Compound & System & Method & Result \\
\hline
aqueous [In(C5H7NO4)(H2O)3]⁺ & octahedral, singlet, ligand bound by 1 amine N and 2 carboxyl O; ligand, in any protonation state: L-glutamate & B3LYP-D4/C-PCM with 12 explicit outer waters & average distance from indium to the coordinated carboxyl oxygen 2.181 angstrom; In–N(ligand amine) distance (mean) 2.237 angstrom; mean indium–oxygen distance for inner-sphere water ligands 2.204 angstrom; H-bond count with outer waters (solute as donor) 8; total number of HBs accepted from the outer solvating waters 5 \\
[In(C$_{2}$H$_{2}$O$_{2}$S)(H$_{2}$O)$_{4}$]⁺ in aqueous solution & octahedral, singlet, ligand bound by 1 carboxyl O and 1 thiol S; ligand, in any protonation state: thioglycolate & B3LYP-D4/C-PCM with 12 explicit outer waters & average distance from indium to the coordinated carboxyl oxygen 2.197 angstrom; mean bond length from In to the ligand's thiol S 2.505 Å; mean indium–oxygen distance for inner-sphere water ligands 2.227 angstrom; H-bond count with outer waters (solute as donor) 8; total number of HBs accepted from the outer solvating waters 3 \\